First-principles data

Q: What does HSE06 on r2SCAN+rVV10 geometries give for a 6-layer MoS₂ film with AbA CaC AbA CaC AbA BcB layer stacking (stacking written from the bottom layer up, anion sites capitalized) (remark: not checked against measurements)?
A: The share of the CBM partial charge density in layer 5 from the bottom is 0.00 % and the share of the CBM partial charge density in layer 6 from the bottom is 0.00 %.